{"formula": "CoNa3O2", "sg": "P42/mnm", "xc": "PBEsol", "maximum site-projected spin moment [μB]": 1.640}
{"formula": "TiSiO4 (titanium orthosilicate)", "case": "slab model of the (010) surface, ~9 Å thick, indexed on the ordered crystal's axes, outermost O replaced by Se", "xc": "HISS", "remark": "doubtful: the run may have ended in a false, metastable or unconverged electronic or spin state", "maximum site-projected spin moment [μB]": 0.725}
{"formula": "Mg6ZrS8", "sg": "I4/mmm", "case": "Sb substituting for S (6-fold site), 1 in 16", "xc": "HLE16", "maximum site-projected spin moment [μB]": 0.328}
{"formula": "GaPt12Mn3", "sg": "P4/mmm", "xc": "r2SCAN+rVV10", "maximum site-projected spin moment [μB]": 4.133}